{"compound": "the gas-phase dissociation NbO(OH)(OiPr)2⁺ → NbO(OiPr)2 + OH⁺", "method": "ωB97M-V//ωB97X-D3(BJ)", "remark": "not checked against measurements", "dissociation energy D_0 [eV]": 8.74}
{"compound": "gas-phase dissociation MnCp(CO)2(N2)⁺ → Mn(CO)2(N2)⁺ + Cp", "method": "ωB97M-V//ωB97X-D3(BJ)", "remark": "not checked against measurements; the double hybrid and the other functionals disagree", "dissociation energy D_0 [eV]": 3.34}
{"compound": "gas-phase dissociation TiCl3(dmae)⁻ → TiCl2(dmae)⁻ + Cl", "system": "dmae: 2-dimethylaminoethoxo", "method": "ωB97M-V//ωB97X-D3(BJ)", "remark": "not checked against measurements; far from the other functionals", "dissociation energy D_0 [eV]": 4.79}
{"compound": "gas-phase dissociation Hf(NMe2)3(NSi2H6)⁺ (rearranged) → Hf(NMe2)2(NSi2H6) + NMe2⁺ (rearranged)", "method": "ωB97M-V//ωB97X-D3(BJ)", "remark": "not checked against measurements", "dissociation energy D_0 [eV]": 2.78}
{"compound": "gas-phase dissociation MnCp(CO)(CNMe)⁻ → MnCp(CO) + CNMe⁻ (as loosely held pieces)", "system": "CNMe: methyl isocyanide", "method": "ωB97M-V//ωB97X-D3(BJ)", "remark": "not checked against measurements; spin-contaminated", "dissociation energy D_0 [eV]": 2.10}
{"compound": "gas-phase dissociation Ni(dmap)2⁺ → Ni(dmap) + dmap⁺ (rearranged)", "system": "dmap: 1-dimethylamino-2-propoxo", "method": "ωB97M-V//ωB97X-D3(BJ)", "remark": "not checked against measurements", "dissociation energy D_0 [eV]": 2.40}
{"compound": "fragmentation of gaseous LaCl3(CO)⁺ to LaCl2(CO)⁺ and a neutral Cl atom", "method": "ωB97M-V//ωB97X-D3(BJ)", "remark": "not checked against measurements", "dissociation energy D_0 [eV]": 1.18}
{"compound": "the gas-phase dissociation Y(NH2)(NMe2)2⁻ → Y(NH2)(NMe2) + NMe2⁻", "method": "ωB97M-V//ωB97X-D3(BJ)", "remark": "not checked against measurements", "dissociation energy D_0 [eV]": 3.38}
{"compound": "the gas-phase dissociation NbCl4(OtBu)⁻ → NbCl4⁻ + OtBu", "method": "ωB97M-V//ωB97X-D3(BJ)", "remark": "not checked against measurements", "dissociation energy D_0 [eV]": 3.56}
{"compound": "the gas-phase dissociation Si(OMe)3(Me-amd)⁻ → Si(OMe)3⁻ + Me-amd", "system": "Me-amd: N,N'-dimethylacetamidinato", "method": "ωB97M-V//ωB97X-D3(BJ)", "remark": "not checked against measurements; the ion is at best metastable; a dipole-bound anion wouldn't show in this basis", "dissociation energy D_0 [eV]": 2.39}
{"compound": "gas-phase dissociation HfBr(NMe2)3⁺ → HfBr(NMe2)2 + NMe2⁺ (rearranged)", "method": "ωB97M-V//ωB97X-D3(BJ)", "remark": "not checked against measurements", "dissociation energy D_0 [eV]": 2.51}
{"compound": "gas-phase dissociation InCl2(hmds)⁻ → InCl2⁻ + hmds", "system": "hmds: bis(trimethylsilyl)amido", "method": "ωB97M-V//ωB97X-D3(BJ)", "remark": "not checked against measurements", "dissociation energy D_0 [eV]": 2.03}
{"compound": "the gas-phase dissociation TeMePh⁺ → TeMe + Ph⁺", "method": "ωB97M-V//ωB97X-D3(BJ)", "remark": "not checked against measurements", "dissociation energy D_0 [eV]": 3.27}
{"compound": "the gas-phase dissociation BBr3(NHMe2)⁺ → BBr3 + HNMe2⁺", "method": "ωB97M-V//ωB97X-D3(BJ)", "remark": "not checked against measurements", "dissociation energy D_0 [eV]": 0.73}
{"compound": "gas-phase dissociation LaCp2Br⁻ → LaCpBr⁻ + Cp", "method": "ωB97M-V//ωB97X-D3(BJ)", "remark": "not checked against measurements; spin-contaminated", "dissociation energy D_0 [eV]": 4.35}
{"compound": "gas-phase dissociation CrO2(OH)(OiPr)⁻ → CrO2(OH) + OiPr⁻", "method": "ωB97M-V//ωB97X-D3(BJ)", "remark": "not checked against measurements; the double hybrid and the other functionals disagree", "dissociation energy D_0 [eV]": 4.08}
{"compound": "the gas-phase dissociation Mo(NCMe)2⁺ (rearranged) → Mo(NCMe)⁺ (rearranged) + MeCN", "system": "NCMe: acetonitrile", "method": "ωB97M-V//ωB97X-D3(BJ)", "remark": "not checked against measurements", "dissociation energy D_0 [eV]": 2.00}